First-principles data

According to ωB97X-D3(BJ), the initial complex of TaH$_3$Br$_2$ with BH$_3$ on the gas-phase ligand-exchange pathway to TaH$_4$Br + BH$_2$Br (singlet spin state) has a B-Br internuclear distance for the bond formed in going from reactants to products of 3.60 Å and a boron-bromine bond order from Mayer analysis for the bond that the reaction forms of 0.00.